First-principles data

HSE06+D3 run on CBrN (Pmmn), +0.8% (010) biaxial strain finished: longest N bond length in the first coordination shell = 1.157 angstrom, strain component in the direction normal to (010) = -0.774 %
BEEF-vdW run on Ba2RuCdO6 (Fm-3m), at the lattice parameters of Ba2RuZnO6 finished: net magnetic moment μ = 0.20 μB/atom
revTPSS run on V2MoO6 (P-31m), on the lattice of Ta2MoO6 finished: net magnetic moment μ = 0.44 μB/atom
DFT-r2SCAN run on PdSn4 (Ccce), +3% (001) biaxial strain finished: mean in-plane stress σ_∥ (positive = tensile) = 2.005 GPa
EV93 run on Cr2NiCu (P4/mmm), on the lattice of Cr2PtCu finished: computed band-gap energy = 0.00 eV
r²SCAN-L run on MnNi6Zn (P-6m2) finished: near-Fermi-level density of states (DOS, window half-width ≈ 0.2 eV) = 0.808 states/eV per atom, DOS spin polarization near E_F = -46.92 %, highest spin moment of any atom = 3.425 Bohr magnetons
DFT-r2SCAN run on CsMg4N2As (P4/mmm) finished: E_f = -0.57 eV atom⁻¹
DFT-r2SCAN run on LuBiO3 (R3c) finished: bulk modulus B = 59 GPa
DFT-r2SCAN run on In6PN2Sb3 (Cm) finished: N-site bond length averaged over the 4 nearest neighbours = 2.378 angstrom
DFT-HSE06 run on Ba4Sn2SO7 (C2/m) finished: E_f = -2.17 eV atom⁻¹
B1WC run on polar orthorhombic HfO2 (Pca21) finished: computed band-gap energy = 5.80 eV; vs observed: HfO2 (phase not stated): band gap 6.0 eV (gate oxide)
DFT-r2SCAN run on TiNb4 (I4/m) finished: near-Fermi-level density of states (DOS, window half-width ≈ 0.2 eV) = 1.489 states/eV per atom
DFT-HSE06 run on Sn3CGe2 (P-4m2), +1.5% [001] uniaxial strain, lateral dimensions fixed finished: near-Fermi-level density of states (DOS, window half-width ≈ 0.4 eV) = 0.082 states/eV per atom
DFT-r2SCAN run on Ca2PN3 (Cmce) finished: electron effective mass m* = 0.59 m0
DFT-r2SCAN run on Sc3Y2Ga2N7 (R3m), -1.2% biaxial strain in the (0001) plane finished: directional harmonic mean hole mass ⟨1/m_h*⟩⁻¹ = 0.669 m0, E_strained − E_unstrained = 5.136 meV/atom, mean in-plane stress σ_∥ (positive = tensile) = -5.707 GPa
DFT-HSE06 run on Mg6TiO8 (Fm-3m), -1% [001] uniaxial strain finished: volumetric mass density = 3.592 g cm⁻³, mean nearest-neighbor separation = 2.020 angstrom, shortest center-to-vertex distance in the Mg coordination polyhedron = 2.085 angstrom, longest Mg bond length in the first coordination shell = 2.118 angstrom, ⟨ε_⊥⟩ = 0.274 %